DFT results

The (110) surface of HfNiSi in F-43m (4.0 Å film) was studied in PET-OMat-S (machine-learned potential), where its surface energy equals 2.07 J/m2.